Within TASK on r²SCAN geometries, Zn2SnO4 (P4122) with W on 6.25% of the Sn sites (7.7×10²⁰ cm⁻³) (periodic array of neutral dopants, at the undoped r2SCAN lattice, no spin-orbit coupling) (remark: the same calculation in HSE06 missed its lab check; dopant states pin the Fermi level, so the carrier count is an estimate) is found to have a calculated change in E_g with doping (host-like valence edge to host-like conduction edge) of 0.073 eV.
heavily doped AlAs (F-43m) with 3.12% substitution of As by C ([C] = 6.8×10²⁰ cm⁻³) (periodic array of neutral dopants, at the undoped r2SCAN lattice, no spin-orbit coupling) was studied in r2SCAN (remark: the same calculation in HSE06 missed its lab check), where its calculated change in E_g with doping (host-like valence edge to host-like conduction edge) equals -0.031 eV.
InP (F-43m) with 6.25% of the In atoms replaced by Ca (1.2×10²¹ cm⁻³) (periodic array of neutral dopants, at the undoped r2SCAN+rVV10 lattice, no spin-orbit coupling) was studied in LAK on r²SCAN geometries (remark: the same calculation in HSE06 missed its lab check), where its calculated change in E_g with doping (host-like valence edge to host-like conduction edge) equals 0.141 eV.
Within TASK on r²SCAN geometries, GaN (space group P6_3mc) doped with 6.1×10²⁰ cm⁻³ of P replacing 1.39% of the N atoms (periodic array of neutral dopants, at the undoped r2SCAN lattice, no spin-orbit coupling) (remark: the same calculation in HSE06 missed its lab check; other states lie between the host-like edges) is found to have a calculated change in E_g with doping (host-like valence edge to host-like conduction edge) of -0.006 eV.
heavily doped SiGe (F-43m) with 1.56% substitution of Si by O ([O] = 3.7×10²⁰ cm⁻³) (ordered alloy, periodic array of neutral dopants, at the undoped r2SCAN lattice, site symmetry 3m, no spin-orbit coupling) was studied in TASK on r²SCAN geometries (remark: not checked against measurements; another form is close in energy, and other methods may prefer it; other states lie between the host-like edges), where its calculated change in E_g with doping (host-like valence edge to host-like conduction edge) equals 0.107 eV.
Within LAK on r²SCAN+rVV10 geometries, 2H-WSe₂ (P63/mmc) with 6.25% of the Se atoms replaced by Sb (2.0×10²¹ cm⁻³) (bulk layered crystal, periodic array of neutral dopants, at the undoped r2SCAN+rVV10 lattice, no spin-orbit coupling) (remark: the same calculation in HSE06 missed its lab check) is found to have a calculated change in E_g with doping (host-like valence edge to host-like conduction edge) of -0.100 eV.
Within r2SCAN, GaN (P63mc) with Sn on 1.39% of the N sites (6.1×10²⁰ cm⁻³) (periodic array of neutral dopants, at the undoped r2SCAN lattice, no spin-orbit coupling) (remark: not checked against measurements) is found to have a calculated change in E_g with doping (host-like valence edge to host-like conduction edge) of 0.097 eV.
Within HSE06 on r²SCAN geometries, InAlP₂ (P-4m2) containing 1.4×10²¹ C atoms/cm³ in place of 12.5% of the In atoms (ordered alloy, periodic array of neutral dopants, at the undoped r2SCAN lattice, site symmetry m, no spin-orbit coupling) (remark: not checked against measurements; another form is close in energy, and other methods may prefer it; other states lie between the host-like edges) is found to have a calculated change in E_g with doping (host-like valence edge to host-like conduction edge) of -0.012 eV and a calculated HOMO–LUMO gap of the doped supercell over the sampled k-points of 0.989 eV.
Within TASK on r²SCAN geometries, Ga-site-doped InGaZnO₄ (R3m, Ge/(Ge + Ga) = 4 at.%, N_Ge = 4.9×10²⁰ cm⁻³) (crystal with Ga and Zn in separate layers, periodic array of neutral dopants, at the undoped r2SCAN lattice, no spin-orbit coupling) (remark: the same calculation in HSE06 missed its lab check) is found to have a calculated change in E_g with doping (host-like valence edge to host-like conduction edge) of -0.062 eV.